{"compound": "MoSiC2", "space_group": "P3m1", "system": "Al substituting for Si (site 2 of 2), 1 in 8", "method": "DFT-PBE", "near-Fermi-level density of states (DOS, window half-width ≈ 0.4 eV) [states/eV per atom]": 0.424}
{"compound": "AlGaInP3", "space_group": "No. 156", "method": "revPBE", "remark": "doubtful: it includes the strain energy of another functional's geometry", "heat of formation [eV atom⁻¹]": -0.41}